Calculated properties

crystal; space group; theory; result; experiment
Zn4CdTe5; Cm; PBEsol; "lattice constant a 7.525 Å; lattice constant b 4.345 Å; lattice constant c 18.00 Å"; -
A15 Nb3Sn; Pm-3n; PBE; lattice constant a 5.317 Å; a = 5.291 Å (Cr3Si type, 75 at.% Nb)